Sc3ZnAl3Si2 (space group P-62m), Au substituting for Zn, 16.7% Au | DFT (r2SCAN) | density of states within about 0.4 eV of the Fermi level 0.454 states/eV per atom
Pd₂₃SiIn₈ (space group I4̄m2) | TM | density of states within about 0.4 eV of the Fermi level 0.453 states/eV per atom
TaNbAu (space group P4/nmm) | DFT-PBEsol | volume 17.3 Å³/atom
SiO2 (space group Ibam), Ir substituting for Si (site 1 of 2), 1 in 12 | hybrid DFT (HSE06) | calculated widest gap near the Fermi level 2.514 eV | calculated gap between filled and empty levels 2.514 eV | net spin moment of the cell 1 μB | largest spin moment on one atom 0.479 μB; vs lab value: undoped SiO2 (amorphous, fused silica): band gap = 9.0 eV (298 K)
Ga₂Ta₃Zr (space group Fmm2) | DFT (r2SCAN) | density of states within about 0.4 eV of the Fermi level 0.458 states/eV per atom
CdRbSbBr₃Cl₃ (space group P1) | DFT (r2SCAN) | mean electron effective mass 1.13 m_e
Bi₂Ca₄AsPO₁₂ (space group Cm) | DFT-PBEsol | mean electron effective mass 0.90 m_e
HfY₅N₆ (space group C2/m), neutral Y vacancy (site 2 of 3), 36-atom simulation cell, with respect to the elemental phases | DFT-PBEsol | formation energy 5.63 eV